DFT results

TlScSe2 (R-3m, #166) by r²SCAN+rVV10 => frequency of the lowest-lying optical mode 48 cm-1, wavenumber of the highest vibrational mode at the Brillouin zone center with TO–LO splitting 296 cm-1
BiScN2 (R-3m, #166) by r²SCAN+rVV10 => frequency of the lowest-lying optical mode 48 cm-1, wavenumber of the highest vibrational mode at the Brillouin zone center with TO–LO splitting 544 cm-1
CsCuCdS2 (I-4m2, #119) by r²SCAN+rVV10 => frequency of the lowest-lying optical mode 30 cm-1, wavenumber of the highest vibrational mode at the Brillouin zone center with TO–LO splitting 295 cm-1, vibrational frequency of copper moving in phase with its own copies 59 cm-1
CaCl2 (Pa-3) by r²SCAN+rVV10 => frequency of the lowest-lying optical mode -8 cm-1
InC2N3 (Ama2, #40) by r²SCAN+rVV10 => frequency of the lowest-lying optical mode 19 cm-1, wavenumber of the highest vibrational mode at the Brillouin zone center with TO–LO splitting 2311 cm-1, combined spectral width of the hyperbolic regions 318 cm-1
CsCuMgS2 (I-4m2, #119) by r²SCAN+rVV10 => frequency of the lowest-lying optical mode 65 cm-1, wavenumber of the highest vibrational mode at the Brillouin zone center with TO–LO splitting 398 cm-1, vibrational frequency of copper moving in phase with its own copies 101 cm-1
calcium chlorite (Ca(ClO2)2) (C2/m, #12) by r²SCAN+rVV10 => frequency of the lowest-lying optical mode -98 cm-1, wavenumber of the highest vibrational mode at the Brillouin zone center with TO–LO splitting 922 cm-1
molybdic anhydride (MoO3) (P2_1, #4) by r²SCAN+rVV10 => frequency of the lowest-lying optical mode 154 cm-1, wavenumber of the highest vibrational mode at the Brillouin zone center with TO–LO splitting 1016 cm-1
Cs2NaTlF6 (Fm-3m, #225) by r²SCAN => frequency of the lowest-lying optical mode 71 cm-1, lowest IR-active phonon frequency 81 cm-1, negative-permittivity bandwidth in the 30–330 cm⁻¹ range 82 cm-1
CsRbF2 (Fm-3m, #225) by r²SCAN+rVV10 => frequency of the lowest-lying optical mode 103 cm-1, negative-permittivity bandwidth in the 30–330 cm⁻¹ range 136 cm-1
Rb2PdSe2 (Immm, #71) by r²SCAN+rVV10 => frequency of the lowest-lying optical mode 55 cm-1, wavenumber of the highest vibrational mode at the Brillouin zone center with TO–LO splitting 244 cm-1
ZrSnF6 (P2/c, #13) by r²SCAN+rVV10 => frequency of the lowest-lying optical mode 47 cm-1, wavenumber of the highest vibrational mode at the Brillouin zone center with TO–LO splitting 590 cm-1
Cd(OCN)2 (P-3m1, #164) by r²SCAN+rVV10 => frequency of the lowest-lying optical mode -36 cm-1, wavenumber of the highest vibrational mode at the Brillouin zone center with TO–LO splitting 2341 cm-1
PbBi2Po2S2 (R-3m, #166) by r²SCAN+rVV10 => frequency of the lowest-lying optical mode 25 cm-1, wavenumber of the highest vibrational mode at the Brillouin zone center with TO–LO splitting 229 cm-1
Na2Ba2UO2S4 (P-1) by r²SCAN+rVV10 => frequency of the lowest-lying optical mode 63 cm-1, wavenumber of the highest vibrational mode at the Brillouin zone center with TO–LO splitting 730 cm-1, combined spectral width of the hyperbolic regions 246 cm-1
CsBi5S8 (C2/m, #12) by r²SCAN+rVV10 => frequency of the lowest-lying optical mode 24 cm-1, wavenumber of the highest vibrational mode at the Brillouin zone center with TO–LO splitting 295 cm-1
cubic calcium zirconium hexafluoride (Fm-3m, #225) by r²SCAN+rVV10 => frequency of the lowest-lying optical mode -22 cm-1, wavenumber of the highest vibrational mode at the Brillouin zone center with TO–LO splitting 635 cm-1
uranyl metavanadate (UV2O8) (Pnma, #62) by r²SCAN+rVV10 => frequency of the lowest-lying optical mode 45 cm-1, wavenumber of the highest vibrational mode at the Brillouin zone center with TO–LO splitting 1041 cm-1
Pb7GeS8 (P2_13, #198) by r²SCAN+rVV10 => frequency of the lowest-lying optical mode 24 cm-1, wavenumber of the highest vibrational mode at the Brillouin zone center with TO–LO splitting 288 cm-1
LiBePdBr5 (Pm, #6) by r²SCAN+rVV10 => frequency of the lowest-lying optical mode 28 cm-1, wavenumber of the highest vibrational mode at the Brillouin zone center with TO–LO splitting 567 cm-1, combined spectral width of the hyperbolic regions 167 cm-1, lowest IR-active phonon frequency 48 cm-1
BN (F-43m) by r²SCAN+D4 => frequency of the lowest-lying optical mode 1051 cm-1, wavenumber of the highest vibrational mode at the Brillouin zone center with TO–LO splitting 1309 cm-1, combined spectral width of the hyperbolic regions 0 cm-1
NH4NaI2 (F-43m, #216) by r²SCAN+rVV10 => frequency of the lowest-lying optical mode 40 cm-1, wavenumber of the highest vibrational mode at the Brillouin zone center with TO–LO splitting 3283 cm-1, vibrational frequency of sodium moving in phase with its own copies 69 cm-1
SrS4O13 (C2/c, #15) by r²SCAN+rVV10 => frequency of the lowest-lying optical mode 14 cm-1, wavenumber of the highest vibrational mode at the Brillouin zone center with TO–LO splitting 1439 cm-1, combined spectral width of the hyperbolic regions 466 cm-1, lowest IR-active phonon frequency 131 cm-1
R-diniobium pentoxide by r²SCAN+rVV10 => frequency of the lowest-lying optical mode 124 cm-1, wavenumber of the highest vibrational mode at the Brillouin zone center with TO–LO splitting 996 cm-1
Pb5Po3Se2 (R-3m, #166) by r²SCAN+rVV10 => frequency of the lowest-lying optical mode 19 cm-1, wavenumber of the highest vibrational mode at the Brillouin zone center with TO–LO splitting 137 cm-1
PbBi2Po2Te2 (R-3m, #166) by r²SCAN+rVV10 => frequency of the lowest-lying optical mode 30 cm-1, wavenumber of the highest vibrational mode at the Brillouin zone center with TO–LO splitting 134 cm-1
LiHgSbS3 (Cc) by r²SCAN+rVV10 => frequency of the lowest-lying optical mode 28 cm-1, wavenumber of the highest vibrational mode at the Brillouin zone center with TO–LO splitting 370 cm-1, combined spectral width of the hyperbolic regions 192 cm-1
Cs3LaI4Br2 (P21/c) by r²SCAN+rVV10 => frequency of the lowest-lying optical mode 12 cm-1, highest phonon frequency 164 cm-1
NbO2(ClO2) (C2, #5) by r²SCAN+rVV10 => frequency of the lowest-lying optical mode 38 cm-1, wavenumber of the highest vibrational mode at the Brillouin zone center with TO–LO splitting 970 cm-1, combined spectral width of the hyperbolic regions 740 cm-1, lowest IR-active phonon frequency 38 cm-1
magnesium diazide (Mg(N3)2) (P-3m1, #164) by r²SCAN+rVV10 => frequency of the lowest-lying optical mode -46 cm-1, wavenumber of the highest vibrational mode at the Brillouin zone center with TO–LO splitting 2289 cm-1
Ba3PtTe2 (Immm, #71) by r²SCAN+rVV10 => frequency of the lowest-lying optical mode 30 cm-1, wavenumber of the highest vibrational mode at the Brillouin zone center with TO–LO splitting 143 cm-1
Ba4Mg3Sn20 (R3m) by r²SCAN => frequency of the lowest-lying optical mode 12 cm-1, ω_max(Γ) without LO-TO splitting 271 cm-1, vibrational frequency of barium moving in phase with its own copies 36 cm-1